Calculated properties

We ran HSE06 on F₂InO₆ScSe₂ (Pm, #6) and found that its calculated E_gap is 5.2 eV.
We ran HSE06 on Ag₂CaCu₂Si₄Sr (C222, #21) and found that its calculated E_gap is 0.0 eV.
When stannite Cu₂GeHgS₄ (I4̄2m, #121) is calculated with r2SCAN, the calculated E_gap is 0.3 eV. Experiment gives Cu2GeHgS4 (high-temperature orthorhombic, Pmn21) a band gap of 1.6 eV.
When Sc2HfIr2 (P-3m1) (+2.25% uniaxial strain along [11-20], other dimensions held) is calculated with HSE12s, the calculated E_gap is 0.0 eV.
We ran HSE06 on HfInPd (P6₃/mmc, #194) and found that its calculated E_gap is 0.0 eV.
When NaTe (P-1) is calculated with HSE06, the calculated E_gap is 1.4 eV.
We ran HISS on Hf2TiAg (P4/mmm) and found that its calculated E_gap is 0.0 eV.
We ran HSE06 on LaNaOSe (P4/nmm, #129) and found that its calculated E_gap is 3.7 eV.